Simulation summary

- CdHgTe2 (space group I-42d), Pb substituting for Cd, 1 in 8: DFT (LDA) total magnetization of the cell 0.002 Bohr magnetons, highest spin moment of any atom 0.000 Bohr magnetons
- YVO4 (space group C2/c), Nb substituting for Y, 1 in 4: LAK total magnetization of the cell 2 Bohr magnetons, highest spin moment of any atom 0.905 Bohr magnetons